With DFT-r2SCAN, we obtain for hydrogen interstitial defect in amorphous In-Ga-Mg oxide of metal composition In:Ga:Mg = 1:1:1 (mean over sites) (remark: a learned potential made the glass; not checked against measurements; some of its traps are shallow in r2SCAN, and may ionise in a larger cell) a total energy of the O–H configuration with two electrons trapped nearby minus that of the hydride, both at charge -1 of -0.44 eV.
With DFT-r2SCAN, we obtain for interstitial H in amorphous Ga-Sn-O with an Ga/Sn atomic ratio of 1/1 (mean over sites) (remark: a learned potential made the glass; not checked against measurements; some of its traps are shallow in r2SCAN, and may ionise in a larger cell) a total energy of the O–H configuration with two electrons trapped nearby minus that of the hydride, both at charge -1 of -1.09 eV.